According to r2SCAN+rVV10, the reaction Ga-O + H2S → Ga-SH + H-O of one molecule with one Ga-O bond in Ga₂O₃ in non-crystalline form (with the unreacted molecule adjacent to a single typical 2.01 Å bond, target Ga 6-fold coordinated by O, leaving O 3-fold by Ga at 107° and 131° to the bond) (remark: a learned potential made the glass; other bonds change too) has a Bader charge on the attacked Ga atom of 1.94 e, a net Bader charge on the departing O of -1.27 e, a Bader charge of the molecule-derived S of -0.05 e and a QTAIM charge of the transferred H atom of -0.01 e.